Computed values

Task: estimate the DFT (r2SCAN) result for H at the coincidence interface of Mo(110) with Al-terminated α-Al2O3(0001) (most stable site, one solute atom per 0.77 nm², matched at 11:4 surface cells, rotated by 7.1°, Al2O3 strained by 2.4% and -3.9%) (remark: an idealized interface, with no sites tried inside the Al2O3).
Answer: shortest H-Mo distance from the solute 1.90 Å, shortest H-Al distance from the solute 2.44 Å, shortest H-O distance from the solute 2.61 Å, Bader charge on the H solute atom -0.48 e and volume of the Voronoi polyhedron around the H solute 12.0 Å3

Task: estimate the r2SCAN+rVV10//rev-vdW-DF2 result for the sublimation Zn2(S2CNEt2)4(s) → Zn2(S2CNEt2)4(g) (molecular crystal, SG P21/c, 2 f.u./primitive cell) (remark: the same calculation in rev-vdW-DF2 missed its lab check on differences between like compounds).
Answer: electronic sublimation energy (no vibrational corrections) 259.1 kJ mol⁻¹ and heat of sublimation at 298 K 254.9 kJ mol⁻¹

Q: What does r2SCAN+rVV10 give for bis(cyclopentadienyl)dihydridomolybdenum adsorbed on a full inhibitor layer of acetic acid (bound by AcOH → C2H3O2* + ½ H2; 7.4 per nm²), less one molecule per cell, on clean W(110) (surface cell area 1.48 nm²)?
A: The minimum molecule–inhibitor H–H distance is 2.15 Å, the z(Mo, precursor) − z(top heavy atom, undisturbed layer) is 3.6 Å and the net Bader charge of the adsorbed molecule is 0.01 e.

Task: estimate the transition-state theory on rev-vdW-DF2//r2SCAN+rVV10 result for the reaction PhPO3H2 → C6H6O3P* + H* (by C-H scission; PhPO3H2 = phenylphosphonic acid) on clean Mo(110) (1.12 nm² surface unit cell, gas-phase pressure of 10 Pa) (remark: this method missed its lab check on sticking probabilities; with estimated vibrations).
Answer: log10 of the surface reaction rate constant relative to the adsorbed state, k in s⁻¹, T = 250 °C 6.1

Task: estimate the HSE06 on r2SCAN geometries result for an O atom (bonded to 2 In and 1 Ga; 2.87 Å from the defect) at interstitial H (charge -1; as H on metal; nearest metals Ga at 1.6 Å, Zn at 1.7 Å, Ga at 3.1 Å, Ga at 3.1 Å and Ga at 3.1 Å) in reduced-density amorphous InGaZnO4 (ρ = 5.53 g cm⁻³) (remark: such values missed their lab check; a learned potential made the glass; usually not the lowest form at this charge).
Answer: C_Q(¹⁷O) 4.49 MHz

Task: estimate the harmonic transition-state theory on optB88-vdW//rev-vdW-DF2 result for Al(CH3)2Cl* → Al(CH3)2* + Cl* on Rh(211) (remark: the same calculation in rev-vdW-DF2 missed its lab check on barriers; it probably has a faster way to split).
Answer: log₁₀ of the forward rate constant k_f (s⁻¹) at 200 °C 11.3, log₁₀ of the forward rate constant k_f (s⁻¹) at 300 °C 11.5, log₁₀ of the forward rate constant k_f (s⁻¹) at 400 °C 11.6, lg(k_rev/s⁻¹) at 300 °C, site-normalised, unit coverages 8.9 and log10 of the fraction of gas-phase collisions with the surface that lead to reaction at 300 °C 0.0

Q: What does transition-state theory on RPBE//r2SCAN+rVV10 give for the reaction Cl* + H* → HCl(g) (recombinative desorption) at the two atoms of one dimer (Ge-Cl and Ge-H) on Cl-terminated Si(001)-(2×1) except at the reaction site (2.36 nm² supercell) (remark: r2SCAN+rVV10 missed its lab check on barriers; the products lie above the transition state)?
A: The base-10 logarithm of the barrier-crossing rate constant in s⁻¹ at 400 °C is 2.4, the base-10 logarithm of the barrier-crossing rate constant in s⁻¹ at 600 °C is 4.8, the base-10 logarithm of the barrier-crossing rate constant in s⁻¹ at 800 °C is 6.4 and the base-10 logarithm of the barrier-crossing rate constant in s⁻¹ at 1000 °C is 7.5.

Q: What does optB88-vdW//r2SCAN+rVV10 give for the reaction C5H13O3Si* + H* → C5H14O3Si at a full inhibitor layer of trimethoxy(propyl)silane (bound by Si(nPr)(OMe)3 + H* → SiC5H13O2* + CH4O; 2.8 per nm²) on amorphous SiO2 with 4.1 OH per nm² (1.45 nm² cell) (remark: r2SCAN+rVV10 missed its lab check on layers' densities and losses; a higher saddle may lie on the way; one patch of a glass that a learned potential made; the slab has a lower form)?
A: The activation barrier is 3.46 eV.

Q: What does scalar-relativistic ωB97M-V give for a neutral Si atom interacting with a neutral Cu atom in vacuum (state: lowest found, energy reference: free atoms) (remark: not checked against measurements)?
A: The two-body interaction energy at 0.2 Å separation is 7745.8 eV, the two-body interaction energy at 0.25 Å separation is 4889.4 eV, the two-body interaction energy at 0.3 Å separation is 3192.3 eV, the two-body interaction energy at 0.35 Å separation is 2162.2 eV, the two-body interaction energy at 0.4 Å separation is 1503.7 eV and the two-body interaction energy at 0.45 Å separation is 1074.8 eV.

Q: What does DFT (PBEsol) give for F at the Σ9 (221)[1-10] symmetric tilt grain boundary in fcc Ir (one solute atom per 0.89 nm²) (remark: only its sign in r2SCAN was checked against measurements)?
A: The change in Griffith work of interfacial separation per solute atom (Rice-Wang, negative if embrittling), solute kept at the site where cleavage finds it is -1.97 eV.

Q: What does r2SCAN+rVV10+SOC give for an adatom of Fe on free-standing monolayer phosphorene (remark: depends on the cell's size; the same atoms are lower as another defect; such values missed their lab check)?
A: The trap level E_t − E_v (0/1−) is 1.31 eV, the trap depth E_c − E_t (0/1−) is -0.28 eV and the position of the 0/-1 defect transition level relative to E_vac is -3.88 eV.

Task: estimate the transition-state theory on optB88-vdW//r2SCAN+rVV10 result for dicarbonyl(cyclopentadienyl)cobalt adsorbed on a full inhibitor layer of acetylacetone (enol) (bound by Hacac → C5H7O2* + ½ H2; 2.5 per nm²), less one molecule per cell, on bare Ru(0001) (1.57 nm² cell, gas at 10 Pa) (remark: not checked against measurements; with estimated vibrations).
Answer: log10 of the equilibrium fractional coverage by the intact molecule at 250 °C, ignoring reactions -5.4

Q: What does ωB97M-V without VV10//ωB97X-D3(BJ) give for gaseous SiMe3I (name: iodotrimethylsilane)?
A: The μ_tot is 2.51 D.

Q: What does DFT (r2SCAN) give for zinc blende AlN with Mg on 12.5% of the cation sites and Ti on 12.5% of the cation sites (stress-free, one quasi-random Al36Mg6Ti6N48 cell) (remark: not checked against measurements)?
A: The lattice parameter a is 4.438 Å.

Q: What does r2SCAN ΔSCF give for a hydroxyl's O at interstitial H (charge +1) in amorphous InGaZnO_x (In/Ga/Zn molar ratio 5/1/6) (remark: a learned potential made the glass; without the cell's charged background, about 0.2 eV higher per unit of positive charge; some sites include a lasting rearrangement of the glass)?
A: The mean O 1s core-level binding-energy shift over 16 sites (relative to the O mean in the defect-free film) is 1.58 eV, the O 1s chemical shift with respect to the average O 1s binding energy in the defect-free film, lowest of 16 sites is 1.15 eV, the ΔBE(O 1s) relative to the O mean in the defect-free film (max of 16 sites) is 2.09 eV, the O 1s core-level shift (CLS) from the mean O 1s binding energy of the defect-free film, averaged over the 8 sites with 2 In and 1 Zn nearest neighbours is 1.57 eV and the O 1s core-level shift (CLS) from the mean O 1s binding energy of the defect-free film, averaged over the 5 sites with 1 In and 2 Zn nearest neighbours is 1.41 eV.

Task: estimate the transition-state theory on r2SCAN+rVV10 result for the reaction [C6H13S]* + HfCp(NMe2)3 → NMe2* + [C6H13S]Hf(C5H5)(NMe2)2 (HfCp(NMe2)3 = (cyclopentadienyl)tris(dimethylamido)hafnium) at a full inhibitor layer of hexanethiol (bound by HexSH → C6H13S* + ½ H2; 6.1 per nm²) on clean Cu(111) (1.48 nm² surface unit cell, gas-phase pressure of 10 Pa) (remark: not checked against measurements; a structure isn't fully relaxed; a surface atom is drawn up, over an unknown barrier; from a constrained structure, not a true saddle; the final products' energy is unknown; with estimated vibrations).
Answer: log10 of the site-normalised net rate (s⁻¹) at 150 °C, parallel reactions not considered -43.5, log10 of the site-normalised net rate (s⁻¹) at 250 °C, parallel reactions not considered -35.7 and log10 of the site-normalised net rate (s⁻¹) at 350 °C, parallel reactions not considered -30.3

Task: estimate the DFT (r2SCAN) result for a Si dangling bond (backed by three Si, a centre of the Pb family) near the interface of Si(111)/SiO2 interface, model 2 (1.6 Å into the Si from interface 1, Fermi level at the VBM of Si, against H2 molecules) (remark: one site in one model; not checked against measurements).
Answer: defect formation energy from the H-passivated site, charge state +1 1.34 eV, defect formation energy from the H-passivated site, charge state 0 1.15 eV and defect formation energy from the H-passivated site, charge state -1 1.83 eV

Task: estimate the LC-ωPBE-D3(BJ)/SMD//B3LYP-D4 with no outer waters result for the reaction [NbO(OH)3(H2O)2] + HF ⇌ [NbOF(OH)2(H2O)2] + H2O in aqueous solution (remark: not checked against measurements, and ωB97M-V/SMD's mean absolute error on binding constants is 8.1 log units).
Answer: log_10 K (25 °C) 10.3

Q: What does LAK on r2SCAN geometries give for an In atom (bonded to 5 O at 2.08 to 2.32 Å) in amorphous In-Ga-Zn oxide (In:Ga:Zn = 10:1:1) (defect-free, quenched sample 1) (remark: such values missed their lab check, which had only other elements; a learned potential made the glass)?
A: The ¹¹⁵In C_Q is -145 MHz.

Q: What does DFT (r2SCAN) give for the H–vacancy complex (H_{i}–V_{Ga}) in GaN (gallium mononitride) (-1 charge state, slightly distorted from Cs to C1 symmetry)?
A: The bond length r(H–N) in the defect centre is 1.030 Å, the H···N distance from the defect H atom to the nearest acceptor it points toward is 2.506 Å and the total spin magnetic moment is 1 μ_B.

Task: estimate the hybrid DFT (HSE06) result for an As atom occupying an O lattice site (As_{O}) in monoclinic gallium sesquioxide (O site with Ga coordination number 3 and average bond distance 1.87 Å, supercell moment 0 μB for charge +1, 1 μB for charge 0, metastable atomic arrangement for charge 0) (remark: one charge is never the lowest (negative U)).
Answer: trap level E_t − E_v (1+/0) 3.69 eV and trap depth E_c − E_t (1+/0) 0.52 eV

Q: What does DFT (r2SCAN) give for Mo interstitial in a-WSi2 (initially placed in the largest voids and relaxed, averaged over sites) (remark: this method missed its lab check; a learned potential made the glass; single hops understate the barrier to diffusion)?
A: The min E_m (single hop) is 1.25 eV and the E_sol at the saddle point of the easiest hop, referenced to bulk Mo is 0.92 eV.

Task: estimate the hybrid DFT (HSE06) result for Fe at a substitutional site (Fe_{Si}) in Si (elemental silicon) (global-minimum configuration found for each charge state) (remark: the spin is unsure).
Answer: thermodynamic transition level ε(0/-1) relative to the valence band maximum at a hydrostatic volumetric strain of -1.5% 0.412 eV, thermodynamic transition level ε(0/-1) relative to the valence band maximum at a hydrostatic volumetric strain of +1.5% 0.396 eV, ε(0/-1) − E_VBM at -2% (001) biaxial strain, lowest-energy orientation 0.440 eV, ε(0/-1) − E_VBM at +2% (001) biaxial strain, lowest-energy orientation 0.364 eV, ε(0/-1) − E_VBM for the lowest-energy orientation under [110] uniaxial stress at -1% strain 0.406 eV and ε(0/-1) − E_VBM for the lowest-energy orientation under [110] uniaxial stress at +1% strain 0.384 eV

Task: estimate the hybrid DFT (HSE06) result for TaB [Cmcm] (r2SCAN structure, axes c < a < b).
Answer: mean Fermi velocity v_F 8.71 ×10⁵ m/s